Computed values

Task: estimate the optB88-vdW//rev-vdW-DF2 result for the reaction Ru(C2H5)Cp(CO)2* → Ru(cyclo[CCHCHCHCH])(C2H5)(CO)2* + H* on Ru(10-15) precovered with 4.1 C2H5 per nm² (cell cross-section 1.69 nm^2) (remark: the same calculation in rev-vdW-DF2 missed its lab check on clean surfaces' barriers; the barrier may be far too high, as the path may not begin at the reactant's lowest pose; it binds differently on the clean surface).
Answer: coverage-induced shift of the transition-state energy from its clean-surface value, both relative to the gas phase 1.72 eV